Simulation summary

PET-OMAD-S (machine-learned potential) gives K4Au2PBi (Amm2) (-1% uniaxial strain along [100]) an energy relative to the unstrained cell of 0.166 meV/atom and a uniaxial stress, positive in tension of -0.137 GPa. PET-OMat-S (machine-learned potential) predicts that HfPdNiAl (P-6m2) has a shear modulus (Hill average) of 57.52 GPa, a Young's modulus (Hill average) of 153.1 GPa, an elastic constant C11 of 230.6 GPa, an elastic constant C12 of 121.5 GPa, an elastic constant C13 of 99.60 GPa and an elastic constant C33 of 253.1 GPa.